DFT results

| formula | theory | d$_{TS}$(C-F), breaking bond [Å] | magnitude of the TS imaginary frequency with the slab atoms held fixed [cm^-1] | net adsorbate charge at the transition state from Bader analysis [e] | ZPE correction to the forward barrier [eV] |
|---|---|---|---|---|---|
| CH$_3$F* → CH$_3$* + F* on the Al-terminated D0₂₃ ZrAl$_3$(110) surface | rev-vdW-DF2 | 1.85 | 509 | -0.46 | -0.10 |